- the gas-phase reaction AlH2(iPr-amd) → AlH2(CH3) + CH3CH(CH3)NCNCH(CH3)CH3, iPr-amd: N,N'-diisopropylacetamidinate: CCSD(T)//PBE0-D3(BJ) (remark: the same calculation in ωB97M-V missed its lab check on main-group barriers; the saddle lies below the separated products; a bond opens before this saddle, over an unknown barrier) activation enthalpy of an individual reaction step at 298 K 252.0 kJ/mol
- substrate-free film of 6 cation layers cut parallel to (10$\bar{1}$0) from a wurtzite-type AlN crystal (P63mc), (2×1) surface cell of 31 Å², 2 H$_{2}$O adsorbed per side: PBEsol on r²SCAN+rVV10 geometries (remark: not checked against measurements; sensitive to the arrangement of H) absolute vacuum-level difference between the two surfaces 0.00 eV
- underdense amorphous InGaZnO$_{4}$ of density 5.53 g/cm³, O atom (bonded to 2 In, 1 Ga and 1 Zn at 1.86 to 2.30 Å), pristine, quenched model 2: HSE06 on r²SCAN geometries (remark: such values missed their lab check; a learned potential made the glass) ¹⁷O quadrupole coupling constant (C_Q) -0.88 MHz
- BH(NH$_{3}$) + H⁻ channel of DEA to gaseous BH$_{2}$(NH$_{3}$): B2GP-PLYP-D3(BJ)//ωB97X-D3(BJ) (remark: not checked against measurements; a ground state's spin is unsure) thermochemical onset at 0 K 3.68 eV
- gas-phase reaction Sn(allyl)Me3 → SnMe3 + allyl: ωB97M(2)//PBE0-D3(BJ) (remark: not checked against measurements) enthalpy of bond dissociation at 298 K 235.8 kJ/mol
- CHBr⁺ formation from gas-phase CHBr$_{2}$ (e⁻ + CHBr$_{2}$ → CHBr⁺ + Br + 2e⁻): PBE0-D3(BJ)//ωB97X-D3(BJ) (remark: not checked against measurements) thermochemical onset at 0 K 12.11 eV
- freestanding (011)-oriented Hf$_{0.5}$Zr$_{0.5}$O$_{2}$ thin film 8 cation layers thick, cut from the ferroelectric orthorhombic Pca2_1 phase, polar axis [001], Hf planes alternating with Zr planes, O → 2 F substitution at a coverage of 3 per 37 Å² on each surface: r²SCAN+rVV10 (remark: not checked against measurements; includes the effect of the field from its faces' net charge) area-normalized excess energy ΔE/2A (average of both faces, relative to the crystal and free HF and H$_{2}$O at 0 K) -0.689 J/m², total energy referenced to the monoclinic (P21/c) bulk crystal and isolated HF and H$_{2}$O at T = 0 K -162.7 meV per cation
- gas-phase reaction Mo(NtBu)2H(NMe2) → Mo(NtBu)2 + HNMe2: PBE0-D3(BJ) (remark: not checked against measurements; the saddle lies below the separated products; the products need a change of spin) single-step barrier height in enthalpy at 298 K 181.3 kJ/mol, ΔS‡ (298 K, 1 bar), one step 6 J/(mol K)
- ZrCp2Cl2 adsorbed on bare Cu(111), coverage 1.14 × 10¹⁴ cm⁻², molecular state: r²SCAN+rVV10 (remark: this method missed its lab check) adsorption energy (negative if bound) -1.16 eV
- the gas-phase dissociative electron attachment e⁻ + ZrCl3(SMe) → ZrCl3⁻ + SMe: ωB97M-V//ωB97X-D3(BJ) (remark: not checked against measurements; a ground state's spin is unsure) thermochemical onset at 0 K 2.09 eV
- gas-phase dissociation ZnEt2(thf)⁺ → ZnEt(thf)⁺ + C2H5, thf: tetrahydrofuran: ωB97M-V//ωB97X-D3(BJ) (remark: not checked against measurements) dissociation energy at 0 K 0.60 eV
- α-cristobalite SiO$_{2}$(101) surface with 4.9 single silanols/nm², etch step (*O)2SiF2 + PF5(g) → (*O)SiF3 + *OPF4 (PF5 breaking the Si-O back bond; once the site has reacted with 1 HF), 1.63 nm² slab model: transition-state theory on HSE06-D3(BJ)//r²SCAN+rVV10 (remark: r2SCAN+rVV10 missed its lab check on barriers; a barrierless path may exist) log base 10 of the number of barrier crossings per second per open site from the gas at 25 °C and 1 Torr -25.5, log base 10 of the number of barrier crossings per second per open site from the gas at 250 °C and 1 Torr -15.1, log base 10 of the number of barrier crossings per second per open site from the gas at 600 °C and 1 Torr -9.3, log10 of the elementary-step rate constant in s⁻¹ from the adsorbed state at T = 25 °C -18.9, log10 of the elementary-step rate constant in s⁻¹ from the adsorbed state at T = 250 °C -6.8, log10 of the elementary-step rate constant in s⁻¹ from the adsorbed state at T = 600 °C -0.4
- the reaction Rh(CH2CHCH2)3(g) + 1/2 [Al(N(CH3)2)3]2(g) → RhAl(s) + 3 CH3CHCH2(g) + 3 HCN(g) + 3 CH4(g): r²SCAN+rVV10//rev-vdW-DF2 (remark: this method missed its lab check, putting depositions too far uphill) reaction energy without zero-point or thermal corrections 1.79 eV, ΔG$_{rxn}$ (200 °C, each gas at 1 bar) -4.60 eV, ΔG$_{rxn}$ (300 °C, each gas at 1 bar) -5.81 eV, ΔG$_{rxn}$ (400 °C, each gas at 1 bar) -7.00 eV
- diamond cubic Si [Fd-3m], Zn on Si's site next to interstitial O, in its lowest form at each charge: HSE06 (remark: the pair may not be bound) lowest principal value of the defect elastic dipole, q = -2, Fermi energy at the valence-band maximum (expansion positive) 3.6 eV, intermediate principal double-force moment of the defect (elastic dipole, positive = expansive), charge -2, Fermi level at the top of the valence band 3.6 eV, maximum eigenvalue of the elastic dipole tensor P$_{ij}$ for q = -2 and E$_{F}$ = E$_{VBM}$ (positive = expansive) 16.8 eV
- aqueous ligand substitution ([Cu(CN)(H$_{2}$O)$_{3}$] + CN⁻ = [Cu(CN)$_{2}$(H$_{2}$O)$_{2}$]⁻ + H$_{2}$O), ligand, in any protonation state: cyanide: ωB97M-V/SMD//B3LYP-D4 with 12 explicit outer waters plus a DLPNO-CCSD(T) correction found without them (remark: the same calculation in ωB97M-V/SMD missed its lab check; the method's mean absolute error on like measurements is 2.3 log units) common logarithm of the equilibrium binding constant at 25 °C 11.6
- complexation reaction [In(H$_{2}$O)$_{6}$]³⁺ + C$_{4}$H$_{4}$O$_{5}$²⁻ = [In(C$_{4}$H$_{4}$O$_{5}$)(H$_{2}$O)$_{3}$]⁺ + 3 H$_{2}$O in water, ligand, in any protonation state: L-malate: ωB97M-V/SMD//B3LYP-D4 with 12 explicit outer waters plus a DLPNO-CCSD(T) correction found without them (remark: the same calculation in ωB97M-V/SMD missed its lab check; the method's mean absolute error on like measurements is 2.3 log units) common logarithm of the equilibrium binding constant at 25 °C 11.7
- polar Pca2₁ phase of HfO$_{2}$ with 6.25 cat.% Ce, (111) film, -2% epitaxial strain, one Hf$_{30}$Ce$_{2}$O$_{64}$ SQS supercell: r2SCAN (remark: not checked against measurements) theoretical band-gap energy (counting any defect levels) 2.42 eV
- an extra Na atom in amorphous WO3, Fermi level at mid-gap: PBEsol on r²SCAN geometries (remark: not checked against measurements; a learned potential made the glass) thermodynamically stable charge state 1 e
- Ni$_{12}$YB$_{6}$ [R$\bar{3}$m], geometry optimized at the r²SCAN level: PBEsol + Boltzmann transport with a constant mean free path (remark: not checked against measurements) [ρ(B) − ρ(0)]/ρ(0) (orbital, B ⊥ J, mean of three axes, Bλ = 100 T nm) 2.3 %, [ρ(B) − ρ(0)]/ρ(0) (orbital, B ⊥ J, mean of three axes, Bλ = 1000 T nm) 51 %, relative resistivity change from orbital motion in a longitudinal magnetic field, averaged over three axes at Bℓ = 100 T nm 1.1 %, relative resistivity change from orbital motion in a longitudinal magnetic field, averaged over three axes at Bℓ = 1000 T nm 22 %
- BiPbPd$_{2}$ [Cm], r²SCAN geometry, c < a < b setting: PBEsol + Boltzmann transport with a constant relaxation time (remark: the same calculation in r2SCAN missed its lab check on Hall coefficients for a constant mean free path; the mean Hall coefficient's sign depends on the scattering that is assumed) ordinary R$_{H}$ at 295 K (low-field limit, directional average, negative if electron-like) -0.648 ×10⁻¹⁰ m³/C
- pristine W(110), reaction nPrCOOH → C4H7O2* + H* (by C-H scission; nPrCOOH = butanoic acid), 1.13 nm² supercell, gas pressure 10 Pa: transition-state theory on rev-vdW-DF2//r²SCAN+rVV10 (remark: this method missed its lab check on sticking probabilities) log10 of the back-reaction rate constant in s⁻¹ at 250 °C 6.6, decadic logarithm of the reaction probability per incident molecule at 250 °C 0.0
- 3C-carborundum [F$\bar{4}$3m], Si-site vacancy neighboring O replacing C, 3C polytype, charge 0, spin 1, about C3v symmetry, nucleus: Si with 4 C at 1.88 to 1.89 Å, 4.65 Å from the atom with the most spin, mean of 3 alike: r²SCAN on HSE06 geometries Voronoi atomic spin population ρ 0.004 electrons
- beta-trisilicon tetranitride, Al replacing Si, charge -1, Cs symmetry, atom: the defect's Al, with 4 N as neighbours: r2SCAN on-site IFC along the stiffest principal axis (rest of the lattice fixed) 29.2 eV/Å², on-site IFC (intermediate axis, other atoms fixed) 26.4 eV/Å², self-force constant along the softest principal axis with the rest of the lattice frozen 23.9 eV/Å²
- the reaction CHCHCHCHCHC* → CHCHCHCHC* + CH* on Al-terminated γ-TiAl(110): RPBE//rev-vdW-DF2 (remark: not checked against measurements) reaction energy relative to isolated adsorbed species, without coadsorbate interactions -0.74 eV
- one Bi atom on a free-standing pristine MoTe$_{2}$ monolayer with the trigonal prismatic 1H structure, at the site where it adsorbs: r²SCAN+rVV10 (remark: this method missed its lab check) atom–sheet distance, measured from the sheet's mid-plane 4.72 Å
- non-crystalline In–Ga–Zn oxide with [In]:[Ga]:[Zn] = 1:2:1, Zn atom (bonded to 4 O; 3.67 Å from the defect) at interstitial H (charge -1; as H on metal; nearest metals Zn at 1.6 Å, In at 2.2 Å, Ga at 2.2 Å, Ga at 3.3 Å and Zn at 3.6 Å): LAK on r²SCAN geometries (remark: such values missed their lab check; a learned potential made the glass; usually not the lowest form at this charge; includes a lasting rearrangement of the glass) QCC C_Q for Zn-67 27.7 MHz
- gas-phase reaction InCl2(SH) → InCl2 + SH: a collision-limit estimate on CCSD(T)//PBE0-D3(BJ) (remark: not checked against measurements) upper-bound log10 k(p→∞) at 200 °C, with k in s⁻¹ -14.5, upper-bound log10 k(p→∞) at 300 °C, with k in s⁻¹ -8.9, upper-bound log10 k(p→∞) at 400 °C, with k in s⁻¹ -5.0
- non-crystalline In–Ga–Zn oxide with [In]:[Ga]:[Zn] = 3:1:1, O atom (bonded to 3 In and 1 Ga; 2.98 Å from the defect) at an O vacancy holding two H (charge 0; as two H on metals; the missing O was bonded to 2 In and 2 Zn; nearest metals Zn at 1.9 Å, In at 2.2 Å, Zn at 2.5 Å, In at 2.5 Å and Zn at 3.0 Å): r2SCAN (remark: such values missed their lab check; a learned potential made the glass) ¹⁷O quadrupole coupling constant (C_Q) -1.52 MHz, EFG asymmetry parameter η 0.64
- wurtzite gallium mononitride [P6$_{3}$mc], F replacing N, charge +1, spin 1/2, about Cs symmetry, nucleus: Ga with 3 N at 1.95 Å, with the most spin: HSE06 (remark: this charge is never the stable one) C$_{Q}$(⁶⁹Ga) 30.5 MHz, EFG asymmetry parameter η 0.03, Voronoi atomic spin population ρ 0.360 electrons, site-projected net spin of s character (PAW sphere) 0.092 electrons, p-orbital spin population in the atom's PAW sphere 0.134 electrons, atomic d spin population ρ$_{d}$ (PAW sphere) 0.004 electrons
- gas-phase dissociative ionization e⁻ + CHCl=CHCl → CHClCCl + H⁺ + 2 e⁻, parent molecule: (Z)-1,2-dichloroethylene: CCSD(T)//ωB97X-D3(BJ) thermochemical onset at 0 K 18.26 eV
- freestanding ZrO$_{2}$ membrane with ($\bar{1}$11) faces and 8 cation layers, derived from the monoclinic P21/c polymorph, H$_{2}$O adsorbed on both faces, 4 per 44 Å² on each: r²SCAN+rVV10 (remark: not checked against measurements; some molecules are loosely bound and turn easily; sensitive to the arrangement of H) average net cation charge from Bader analysis in cation layer 7, counted from the termination with the higher vacuum level 2.68 e, average net cation charge from Bader analysis in cation layer 8, counted from the termination with the higher vacuum level 2.68 e
- gaseous MoF2(OH), name: difluoro(hydroxo)molybdenum: PBE0-D3(BJ)//ωB97X-D3(BJ) (remark: not checked against measurements) vertical ionization potential 9.34 eV, ionization energy (adiabatic) 8.68 eV, electron affinity at the fixed neutral geometry 0.72 eV